Simulation summary

crystal; space group; experiment; method; result
Fe3OF5; Cmmm; -; r2SCAN+U; largest spin moment within a sphere 3.86 μB
monoclinic Mn-Al compound MnAl2; C2/c; -; r2SCAN; largest spin moment within a sphere 2.85 μB
orthorhombic V-Cr-Ru compound V3Cr2Ru3; Immm; -; r2SCAN; largest spin moment within a sphere 2.29 μB
tetragonal Gd-Au-Sn compound Gd2Au2Sn; P4/mbm; -; r2SCAN; "largest spin moment within a sphere 7.09 μB; best other order less best altermagnet -17 meV per magnetic atom"
orthorhombic LaCoSb (lanthanum cobalt antimonide); Cmcm; -; r2SCAN; largest spin moment within a sphere 1.58 μB
monoclinic Cs3Ac2NpSe6 (cesium actinium neptunium selenide); C2/m; -; r2SCAN+rVV10; largest spin moment within a sphere 3.77 μB
CrZrNbO6; P42nm; -; r2SCAN+U; "largest spin moment within a sphere 2.44 μB; best other order less best altermagnet -0.9 meV per magnetic atom"
tetragonal YFeCuSi2 (yttrium iron copper silicide); I-4m2; -; r2SCAN; largest spin moment within a sphere 2.15 μB
YbB2; P6/mmm; -; r2SCAN; largest spin moment within a sphere 0.39 μB
trigonal CaRh2O6 (calcium rhodium oxide); P-31m; -; r2SCAN; largest spin moment within a sphere 0.78 μB
tetragonal Ba2AgPuO6 (barium silver plutonium oxide); I4/m; -; r2SCAN+U; largest spin moment within a sphere 1.37 μB
CdCl2-type CoCl2; R-3m; ordered moment = 3.1 μB (rhombohedral, for Co, neutron diffraction); r2SCAN+U+rVV10; largest spin moment within a sphere 2.67 μB
monoclinic La-Co-Ni compound La2Co2Ni; C2/m; -; r2SCAN; largest spin moment within a sphere 1.60 μB
orthorhombic CeCoGe2 (cerium cobalt germanide); Cmcm; -; r2SCAN; largest spin moment within a sphere 0.84 μB
triclinic Cl8 H2 Os1 Rb1; P-1; -; r2SCAN+rVV10; largest spin moment within a sphere 1.60 μB
hexagonal C1 Se1 V2; P6_3/mmc; -; r2SCAN; largest spin moment within a sphere 0.49 μB